Calculated properties

| crystal | space group | functional | result |
|---|---|---|---|
| MnGaN2 | I-42d | r2SCAN meta-GGA | largest site-resolved magnetic moment 3.09 μ_B; magnetization 0.00 T; magnitude of the spin polarisation P at the Fermi energy 0.0 % |
| β-sodium azide | - | r2SCAN+rVV10 | net spin moment 0.00 μ_B/atom |